Simulation summary

compound & symmetry & method & ΔE$_{f}$ [eV per atom] \\
\hline
triclinic PSOF$_{7}$ & P1, no. 1 & DFT-r2SCAN & -2.31 \\